Computed values

Within r2SCAN, LiTcO₄ (space group P2/c) (treated as non-magnetic) is found to have a calculated electronic band gap of 2.1 eV.